Calculated properties

orthorhombic Sr<sub>5</sub>Se<sub>4</sub>Te [Immm, orthorhombic] / BEEF-vdW / calculated band gap E<sub>g</sub> 2.20 eV
rhombohedral ZnPb<sub>3</sub>S<sub>2</sub>Se<sub>2</sub> [R3m, rhombohedral] / DFT (PBEsol) / average volume per atom 24.3 Å³ per atom
rhombohedral lead aluminum tantalum oxide Pb<sub>2</sub>AlTaO<sub>6</sub> [R-3, rhombohedral] / rMS-RPBEl / average volume per atom 12.3 Å³ per atom
TiSi3O8 [P2/m] / r2SCAN meta-GGA / calculated band gap E<sub>g</sub> 1.59 eV
monoclinic intermetallic Zr<sub>2</sub>CuPdAl<sub>2</sub> [C2/m, monoclinic] / EAM (force field) (remark: without LO-TO splitting) / highest phonon wavenumber at q = 0 (without LO–TO splitting) 387 1/cm
tetragonal Sn<sub>3</sub>GeO<sub>8</sub> [P-4m2, tetragonal], pressure: 5 GPa / SevenNet-l3i5 (machine-learned potential) / average volume per atom 13.0 Å³ per atom
orthorhombic Si<sub>2</sub>N<sub>2</sub>O (disilicon dinitride oxide) [Cmc2<sub>1</sub>, orthorhombic], -3% (010) biaxial strain / B3PW91 / calculated band gap E<sub>g</sub> 7.53 eV
La4S4TeSe [C2/m] / SCAN+rVV10 / directionally averaged hole effective mass (harmonic mean) 1.516 m0 / alloy formation enthalpy from the Immm parent compounds La<sub>2</sub>S<sub>2</sub>Te and La<sub>2</sub>S<sub>2</sub>Se 9.719 meV atom⁻¹
hexagonal ZrN (zirconium nitride) [P-62m, hexagonal] / DFT-LDA / lowest q = 0 optical phonon frequency ν<sub>opt</sub> (minus sign if imaginary) 151.6 1/cm
hexagonal intermetallic SrAlSn [P-6m2, hexagonal] / HSE06 hybrid DFT / average volume per atom 29.2 Å³ per atom
trigonal Al<sub>4</sub>N<sub>2</sub>PAs [P3m1, trigonal] / HSE06 hybrid DFT (remark: doubtful: it includes the strain energy of another functional's geometry) / ΔE<sub>f</sub> -0.71 eV/atom
trigonal magnesium zinc oxide Mg<sub>3</sub>ZnO<sub>4</sub> [P3m1, trigonal], +2% [0001] uniaxial strain / DFT (PBEsol) / calculated band gap E<sub>g</sub> 2.01 eV
monoclinic MoLuO<sub>4</sub>I [C2/m, monoclinic] / HSE06 hybrid DFT / lowest q = 0 optical phonon frequency ν<sub>opt</sub> (minus sign if imaginary) 29.94 1/cm
cubic double perovskite strontium aluminum niobate / SevenNet-0 (machine-learned potential) (remark: without LO-TO splitting) / highest phonon wavenumber at q = 0 (without LO–TO splitting) 821 1/cm
triclinic TlScLi<sub>2</sub>S<sub>2</sub>Se<sub>2</sub> [P1, triclinic], under uniaxial strain of -2.25% in the [010] direction, other dimensions fixed / HSE06 hybrid DFT (remark: without LO-TO splitting) / highest phonon wavenumber at q = 0 (without LO–TO splitting) 368 1/cm
tetragonal AlBN<sub>2</sub> [P-4m2, tetragonal], pressure: 6 GPa / DD-RSH-CAM / calculated band gap E<sub>g</sub> 4.75 eV